AuBi$_2$Te (space group R-3m, #166), neutral Te monovacancy (V$_\text{Te}$), 28-atom simulation cell, with respect to the elemental phases by N12 (remark: doubtful: it includes the strain energy of another functional's geometry) -> formation energy -0.2 eV
La$_3$NOS$_2$ (space group C2/m, #12) by HSE -> mean atomic volume 23 A^3/atom
GeSi$_7$ (space group R-3m, #166) by MN12-SX -> density of states within about 0.4 eV of the Fermi energy 0.394 states/eV per atom
YRuZn$_2$ (space group I4/mmm, #139), Ga dopant on a Zn site (Ga$_\text{Zn}$), substituted fraction x = 1/16 by GGA-PBEsol -> density of states within about 0.4 eV of the Fermi energy 0.388 states/eV per atom
SiSO (space group I2$_1$2$_1$2$_1$, #24) by HSE -> calculated density 2.247 g cm⁻³, ⟨d$_{NN}$⟩ 1.792 angstrom, lattice parameter along the a axis 4.802 angstrom, b lattice parameter 5.715 angstrom, unit-cell edge length c 8.202 angstrom, avg. distance from S to its 2 NNs 2.112 angstrom
CaIrPtSi$_2$ (space group P4/nmm, #129) by HSE -> density of states within about 0.2 eV of the Fermi energy 0.296 states/eV per atom
Co$_4$Ga$_3$Ge (space group P4/mmm, #123) by r²SCAN (remark: doubtful: the average over energy may be far from the value at the Fermi level itself, and can even change the other way) -> spin polarisation near the Fermi level 20.94 %
Hf2In4Ga (space group P4/mbm), (100) surface, 15.0 Å film by r²SCAN -> ⟨d$_{NN}$⟩ 2.905 angstrom, slab thickness d between the centres of the outermost atoms 14.31 angstrom, separation of the closest pair of atoms 2.793 angstrom
(100)-oriented VAlO$_3$ surface (space group P2$_1$/m, #11), 9.8 Å thin film by HSE (remark: not the ground state) -> calculated band gap E$_g$ 2.6 eV
W$_3$MoRu$_{12}$ (space group Pmm2, #25), neutral Ru monovacancy (V$_\text{Ru}$) (site 5 of 8), 32-atom simulation cell, with respect to the elemental phases by r²SCAN -> formation energy 2.7 eV
ScBi3O6 (space group P21/c), (010) surface, 6.2 Å film by DFT-LDA (remark: doubtful: it includes the strain energy of another functional's geometry) -> surface energy 0.7 J/m2
ZrTi2Nb6 (space group C2/m), (010) surface, 4.6 Å film by GGA-PBEsol -> surface energy 2.0 J/m2
Fe$_9$Se$_2$S$_6$ (space group I4/mmm, #139) by SevenNet-l3i5 (machine-learned potential) -> mean atomic volume 14 A^3/atom
Hf4GeC2Bi (space group P-6m2), (11-20) surface, 8.3 Å film by GGA-PBEsol -> density of states within about 0.2 eV of the Fermi energy 0.484 states/eV per atom
Mo$_3$VS$_6$Se$_2$ (space group P-6m2, #187) by r2SCAN+rVV10 -> maximum site-projected spin moment 1.027 μB
(110)-oriented RbAuC$_2$ surface (space group P4/mmm, #123), 9.5 Å thin film by DFT-LDA -> calculated E$_g$^dir 2.261 eV
(11-20)-oriented Zr$_4$ZnInC$_2$ surface (space group P-6m2, #187), 6.6 Å thin film by HSE -> density of states within about 0.2 eV of the Fermi energy 0.481 states/eV per atom
MgCdHgS$_3$, (010) film, thickness ≈ 8 Å, indexed as {100} in the underlying tetragonal cell, Se substituted for the outermost S by HSE -> calculated band gap E$_g$ 2.1 eV
TiNbAl$_2$ (space group P4/mmm, #123) by PBEsol+DMFT -> largest persistent d-electron local moment in the paramagnet 0.143 μB, instantaneous d-shell moment (maximum over sites) 1.717 μB
TiSnPt$_2$Se$_8$ (space group P3m1, #156), Sb dopant on a Sn site (Sb$_\text{Sn}$), substituted fraction x = 1/4 by r2SCAN+SOC -> density of states within about 0.4 eV of the Fermi energy 0.235 states/eV per atom
Pd$_3$AgCu$_2$ (space group P-3m1, #164) by vdW-DF3-opt2 -> density of states within about 0.4 eV of the Fermi energy 0.556 states/eV per atom
(001)-oriented cubic calcium hexafluorozirconate surface, 4.3 Å thin film by HSE -> E$_{vac}$ − E$_{CBM}$ 2.3 eV
Hf6VAs2 (space group P-62m), (10-10) surface, 19.1 Å film by r2SCAN+SOC -> work function 3.7 eV
Zr$_3$Ge$_2$ (space group P4/mbm, #127), Hf dopant on a Zr site (Hf$_\text{Zr}$) (6-fold site), dopant: Hf, 8.33% by TM -> density of states within about 0.4 eV of the Fermi energy 0.720 states/eV per atom